First-principles data

compound, case, method, remark, result
reaction Rh(EtCp)(cod)* → Rh(EtCp)* + cod* on Rh(211), "cod: 1,5-cyclooctadiene", harmonic transition-state theory on optB88-vdW//rev-vdW-DF2, "the same calculation in rev-vdW-DF2 missed its lab check on barriers; an adsorbate's ring lies on the surface, and has nearly left its metal; the barrier may be far too high, as the path may not begin at the reactant's lowest pose; DFT didn't follow the whole path", "log₁₀ of the forward rate constant kf (s⁻¹) at 200 °C 7.8; log₁₀ of the forward rate constant kf (s⁻¹) at 300 °C 8.6; log₁₀ of the forward rate constant kf (s⁻¹) at 400 °C 9.2; log10 of the reverse rate constant in s⁻¹ at 300 °C, per site at unit coverages -6.3"
"surface reaction CH₂CHCH_ads → C₂H₂_ads + CH₂_ads on NiAl(100), Al termination", -, harmonic transition-state theory on RPBE//rev-vdW-DF2, -, "log₁₀ of the forward rate constant kf (s⁻¹) at 200 °C 0.7; log₁₀ of the forward rate constant kf (s⁻¹) at 300 °C 2.9; log₁₀ of the forward rate constant kf (s⁻¹) at 400 °C 4.5; log10 of the reverse rate constant in s⁻¹ at 300 °C, per site at unit coverages -1.6"
reaction Ru(cymene)(tmm)* → Ru(cyclo[C(C(CH3)2)CHCHC(CH3)CHCH])(tmm)* + H* on Ru(0001) precovered with 10.1 H per nm², "1.59 nm² cell, cymene: p-cymene, tmm: trimethylenemethane", harmonic transition-state theory on rev-vdW-DF2, "this method missed its lab check on clean surfaces' barriers; the search may have missed a lower arrangement of the layer; may be too fast, as any rise to the separated fragments isn't counted", log₁₀ of the forward rate constant kf (s⁻¹) at 200 °C 11.8; log₁₀ of the forward rate constant kf (s⁻¹) at 300 °C 12.0; log₁₀ of the forward rate constant kf (s⁻¹) at 400 °C 12.1
the reaction cyclo[CCHCHCHCH]* → cyclo[CCCHCHCH]* + H* on Si/Ti-terminated C54-TiSi2(131) (axes a < b < c), -, harmonic transition-state theory on optB88-vdW//rev-vdW-DF2, the same calculation in rev-vdW-DF2 missed its lab check on barriers, "log₁₀ of the forward rate constant kf (s⁻¹) at 200 °C 3.9; log₁₀ of the forward rate constant kf (s⁻¹) at 300 °C 5.6; log₁₀ of the forward rate constant kf (s⁻¹) at 400 °C 6.7; log10 of the reverse rate constant in s⁻¹ at 300 °C, per site at unit coverages 5.3"
Mo(NH₂)Cl₅* dissociation to MoCl₅* + NH₂* on β-Mo₂N(001) (Mo/N termination), -, harmonic transition-state theory on rev-vdW-DF2, "this method missed its lab check on barriers; the path may rise further; only an estimate, as no saddle converged; further bonds break past the saddle", "log₁₀ of the forward rate constant kf (s⁻¹) at 200 °C 8.4; log₁₀ of the forward rate constant kf (s⁻¹) at 300 °C 9.1; log₁₀ of the forward rate constant kf (s⁻¹) at 400 °C 9.7; log10 of the reverse rate constant in s⁻¹ at 300 °C, per site at unit coverages -11.1"
reaction Ir(hfac)(CO)2* → Ir(CO)2* + hfac* on Ir(211) precovered with 5.5 H per nm², "1.82 nm² cell, hfac: hexafluoroacetylacetonate", harmonic transition-state theory on r2SCAN+rVV10//rev-vdW-DF2, "the same calculation in rev-vdW-DF2 missed its lab check on clean surfaces' barriers; may be too fast, as any rise to the separated fragments isn't counted", "log₁₀ of the forward rate constant kf (s⁻¹) at 200 °C 9.3; log₁₀ of the forward rate constant kf (s⁻¹) at 300 °C 10.0; log₁₀ of the forward rate constant kf (s⁻¹) at 400 °C 10.5; log10 of the reactive uptake coefficient at 300 °C, excluding site blocking by the layer 0.0"
reaction CoCp2* → Co(cyclo[CCHCHCHCH])(Cp)* + H* on Co/Si-terminated CoSi(100) precovered with 1.9 (Cp) per nm², 1.56 nm² surface supercell, harmonic transition-state theory on RPBE//rev-vdW-DF2, "may be too fast, as any rise to the separated fragments isn't counted", log₁₀ of the forward rate constant kf (s⁻¹) at 200 °C 8.1; log₁₀ of the forward rate constant kf (s⁻¹) at 300 °C 8.8; log₁₀ of the forward rate constant kf (s⁻¹) at 400 °C 9.3
the reaction Si2H6* → 2 SiH3* on Si-terminated CoSi2(111) precovered with 0.7 iPr-dad per nm², "1.49 nm² cell, iPr-dad: 1,4-diisopropyl-1,4-diazabutadiene", harmonic transition-state theory on rev-vdW-DF2, this method missed its lab check on clean surfaces' barriers, "log₁₀ of the forward rate constant kf (s⁻¹) at 200 °C 3.4; log₁₀ of the forward rate constant kf (s⁻¹) at 300 °C 4.8; log₁₀ of the forward rate constant kf (s⁻¹) at 400 °C 5.8; log10 of the reverse rate constant in s⁻¹ at 300 °C, per site at unit coverages -7.7; log10 of the reactive uptake coefficient at 300 °C, excluding site blocking by the layer -6.5"
reaction Cu(dmap)* → Cu(CH3N(CH2)CH2CH(CH3)O)* + H* on Al/Cu-terminated θ-CuAl2(101), dmap: 1-dimethylamino-2-propoxide, harmonic transition-state theory on RPBE//rev-vdW-DF2, -, log₁₀ of the forward rate constant kf (s⁻¹) at 200 °C -3.0; log₁₀ of the forward rate constant kf (s⁻¹) at 300 °C -0.1; log₁₀ of the forward rate constant kf (s⁻¹) at 400 °C 2.0
dissociation of adsorbed AlClI₃ into AlClI₂* and I* on Al-terminated ZrAl₃(110) (D0₂₃ structure), -, harmonic transition-state theory on r2SCAN+rVV10//rev-vdW-DF2, the same calculation in rev-vdW-DF2 missed its lab check on barriers; an earlier saddle may be higher, "log₁₀ of the forward rate constant kf (s⁻¹) at 200 °C 11.0; log₁₀ of the forward rate constant kf (s⁻¹) at 300 °C 11.3; log₁₀ of the forward rate constant kf (s⁻¹) at 400 °C 11.5; log10 of the reverse rate constant in s⁻¹ at 300 °C, per site at unit coverages -0.4"
N₂O* → NO* + N* on Mo(110) already carrying 10.7 × 10¹⁴ O adatoms/cm², 1.12 nm² surface supercell, harmonic transition-state theory on r2SCAN+rVV10//rev-vdW-DF2, "the same calculation in rev-vdW-DF2 missed its lab check on clean surfaces' barriers; the layer rearranges into a higher form than its reference, and a lower one may exist; an adsorbed state may be short-lived; it may split as it lands; the layer has a lower arrangement that the search missed; the barrier may be far too high, as the path may not begin at the reactant's lowest pose; the barrier may be far too high, as the top wasn't joined to the reactant; no saddle, as the path falls straight to the products", log₁₀ of the forward rate constant kf (s⁻¹) at 200 °C 5.3; log₁₀ of the forward rate constant kf (s⁻¹) at 300 °C 6.8; log₁₀ of the forward rate constant kf (s⁻¹) at 400 °C 7.9
surface reaction CH₃N(CH₃)CHCH₂(a) → N(CH₃)₂(a) + CH₂CH(a) on NiSi(010) terminated by both Ni and Si atoms (cell with b < a < c), -, harmonic transition-state theory on optB88-vdW//rev-vdW-DF2, the same calculation in rev-vdW-DF2 missed its lab check on barriers, "log₁₀ of the forward rate constant kf (s⁻¹) at 200 °C 5.8; log₁₀ of the forward rate constant kf (s⁻¹) at 300 °C 7.2; log₁₀ of the forward rate constant kf (s⁻¹) at 400 °C 8.2; log10 of the reverse rate constant in s⁻¹ at 300 °C, per site at unit coverages 2.4; log10 of the reaction probability per incident gas molecule at 300 °C 0.0"